Calculated properties

Calculations on tetragonal intermetallic Ni₂AgCuIn₈ in P422, no. 89 with vdW-DF2 yield a formation energy of 0.08 eV/atom.

With PET-OMat-S (machine-learned potential), we obtain for monoclinic BaCaGeS₄ in P2₁/m, no. 11 (-1% uniaxial deformation along [100]) a volume of 26.2 Å³/atom.